[DFT (PBEsol)] Ti-W-Ni compound Ti₂WNi (P4/mmm): volume = 14.4 Å³/atom
[DFT (PBEsol)] SrScAlTeSe₃ (Aem2): bulk modulus = 31 GPa
[DFT (PBEsol)] NaLi₂BrI₂ (I4/mmm), at 1 gigapascals: static permittivity = 11.8
[DFT (PBEsol)] CsClF6 (R-3m), -2% uniaxial strain along [11-20]: lowest optical phonon at the zone centre (negative if imaginary) = 34.70 cm⁻¹, mean electronic relative permittivity = 2.339, long-wavelength refractive index (mean over directions) = 1.529
[DFT (r2SCAN)] CaGa2SiN4 (I-42m): lattice constant a = 4.913 Å, lattice constant c = 7.742 Å, density = 4.685 g/cm³, mean distance to the nearest neighbour = 1.874 Å, mean distance from N to its nearest neighbour = 1.741 Å
[DFT (r2SCAN)] Li-Mo-Os-In compound LiMoOsIn (F4̄3m) (remark: without LO-TO splitting): top optical phonon = 413 cm-1
[AM05] InAl3P4 (P3m1): theoretical band gap = 1.43 eV
[DFT (PBEsol)] CaZn2PCl3 (Pm): lowest optical phonon at the zone centre (negative if imaginary) = 49.93 cm⁻¹, mean electronic relative permittivity = 4.529, long-wavelength refractive index (mean over directions) = 2.128